{"formula": "Yb4Rh7Sb6", "sg": "Im-3m", "case": "Pb substituting for Sb, 1 in 24", "xc": "optB86b-vdW", "near-Fermi-level density of states (DOS, window half-width ≈ 0.4 eV) [states/eV per atom]": 0.402}
{"formula": "MoFe2Co2", "sg": "P-1, no. 2", "xc": "r²SCAN+rVV10", "near-Fermi-level density of states (DOS, window half-width ≈ 0.4 eV) [states/eV per atom]": 0.715, "spin polarization near EF [%]": -19.98, "largest atomic spin magnetic moment [μB]": 2.824}
{"formula": "Sn2AsTe", "sg": "R3m, no. 160", "xc": "SG4", "near-Fermi-level density of states (DOS, window half-width ≈ 0.4 eV) [states/eV per atom]": 0.450}
{"formula": "C15 NbCo2", "sg": "Fd-3m, no. 227", "case": "As_Co center, 1 in 16", "xc": "DFT-r2SCAN", "near-Fermi-level density of states (DOS, window half-width ≈ 0.4 eV) [states/eV per atom]": 1.322}
{"formula": "Ru4Co7Ni", "sg": "P3m1, no. 156", "xc": "DFT-r2SCAN", "near-Fermi-level density of states (DOS, window half-width ≈ 0.4 eV) [states/eV per atom]": 0.969, "spin polarization near EF [%]": -26.44, "largest atomic spin magnetic moment [μB]": 1.974}
{"formula": "Bi5Se8", "sg": "F-43m, no. 216", "case": "P_Se center (4-fold site), 3.12% P", "xc": "OFR2", "remark": "doubtful: the average over energy may be far from the value at the Fermi level itself, and can even change the other way", "near-Fermi-level density of states (DOS, window half-width ≈ 0.4 eV) [states/eV per atom]": 0.424}
{"formula": "V3B2", "sg": "P4/mbm, no. 127", "case": "Ir_V center (12-fold site), 1 in 18", "xc": "AM05", "near-Fermi-level density of states (DOS, window half-width ≈ 0.4 eV) [states/eV per atom]": 0.442}
{"formula": "Y2Sc6O", "sg": "Fm-3m", "case": "B substituting for O, 1 in 4", "xc": "DFT-PBEsol", "near-Fermi-level density of states (DOS, window half-width ≈ 0.4 eV) [states/eV per atom]": 1.438}
{"formula": "CaLaPt4Sn2", "sg": "P-6m2, no. 187", "case": "Cd_Sn center, 1 in 8", "xc": "DFT-r2SCAN", "near-Fermi-level density of states (DOS, window half-width ≈ 0.4 eV) [states/eV per atom]": 0.457}
{"formula": "Ta2Si", "sg": "I4/mcm, no. 140", "case": "substitutional vanadium on the silicon site, 1 in 8", "xc": "DFT-HSE06", "near-Fermi-level density of states (DOS, window half-width ≈ 0.4 eV) [states/eV per atom]": 0.468}
{"formula": "Ta7MoSi4", "sg": "Imma, no. 74", "case": "far pair", "xc": "DFT-PBEsol", "near-Fermi-level density of states (DOS, window half-width ≈ 0.4 eV) [states/eV per atom]": 0.631, "E_int of the pair (< 0 for attraction) [eV]": -0.016}
{"formula": "cubic Laves phase NbCr2", "case": "Cu_Cr center, 1 in 16", "xc": "WC", "remark": "doubtful: the average over energy may be far from the value at the Fermi level itself, and can even change the other way", "near-Fermi-level density of states (DOS, window half-width ≈ 0.4 eV) [states/eV per atom]": 1.069}
{"formula": "CoPt3", "sg": "P-6m2, no. 187", "case": "Fe_Co center, 1 in 9", "xc": "DFT-PBEsol", "near-Fermi-level density of states (DOS, window half-width ≈ 0.4 eV) [states/eV per atom]": 1.109, "spin polarization near EF [%]": -37.46, "net spin magnetisation per cell [μB]": 27.46, "largest atomic spin magnetic moment [μB]": 3.115}
{"formula": "Ti4CN3", "sg": "Cmmm, no. 65", "case": "F_N center (site 1 of 2), 8.33% F", "xc": "DFT-r2SCAN", "near-Fermi-level density of states (DOS, window half-width ≈ 0.4 eV) [states/eV per atom]": 0.375}
{"formula": "Ir3PtAl4", "sg": "P4/mmm, no. 123", "case": "H_i^{×} center, 32-atom cell", "xc": "SCAN", "near-Fermi-level density of states (DOS, window half-width ≈ 0.4 eV) [states/eV per atom]": 0.183}
{"formula": "Hf4TiCN4", "sg": "I4/m, no. 87", "case": "O_N center, 1 in 16", "xc": "vdW-DF3-opt2", "near-Fermi-level density of states (DOS, window half-width ≈ 0.4 eV) [states/eV per atom]": 0.325}
{"formula": "Zr3NiSi3", "sg": "C2/m", "case": "Ge substituting for Si (next to 1 Ni, 1 Si and 7 Zr), 8.33% Ge", "xc": "DFT-r2SCAN", "near-Fermi-level density of states (DOS, window half-width ≈ 0.4 eV) [states/eV per atom]": 0.464}
{"formula": "AuAg12Sn3", "sg": "Amm2, no. 38", "case": "Sn_Ag^{×} center (site 1 of 7), 32-atom cell", "xc": "DFT-r2SCAN", "near-Fermi-level density of states (DOS, window half-width ≈ 0.4 eV) [states/eV per atom]": 0.263}
{"formula": "MnCo10Ni", "sg": "Pmm2, no. 25", "xc": "HSEsol", "near-Fermi-level density of states (DOS, window half-width ≈ 0.4 eV) [states/eV per atom]": 0.353, "spin polarization near EF [%]": -44.85, "largest atomic spin magnetic moment [μB]": 3.510}
{"formula": "SrZn3Ga", "sg": "I4mm, no. 107", "case": "Al_Ga center, 1 in 5", "xc": "DFT-r2SCAN", "near-Fermi-level density of states (DOS, window half-width ≈ 0.4 eV) [states/eV per atom]": 0.416}
{"formula": "V7Ge", "sg": "Pm-3, no. 200", "case": "In_Ge center, 1 in 4", "xc": "HSE12s", "near-Fermi-level density of states (DOS, window half-width ≈ 0.4 eV) [states/eV per atom]": 0.764}
{"formula": "Pd7Ag", "sg": "Fm-3m, no. 225", "case": "Ag_Pd^{×} center (next to 12 Pd), 32-atom cell", "xc": "DFT-PBEsol", "near-Fermi-level density of states (DOS, window half-width ≈ 0.4 eV) [states/eV per atom]": 1.327}
{"formula": "CeNiAl3Si", "sg": "Cm", "xc": "DFT-PBEsol", "remark": "doubtful: the average over energy may be far from the value at the Fermi level itself, and can even change the other way", "near-Fermi-level density of states (DOS, window half-width ≈ 0.4 eV) [states/eV per atom]": 1.266}
{"formula": "CaCoNiGe2", "sg": "I-4m2, no. 119", "case": "Ge_i^{×} center, 25-atom cell", "xc": "DFT (LDA)", "near-Fermi-level density of states (DOS, window half-width ≈ 0.4 eV) [states/eV per atom]": 0.669, "net spin magnetisation per cell [μB]": 0.078, "largest atomic spin magnetic moment [μB]": 0.022}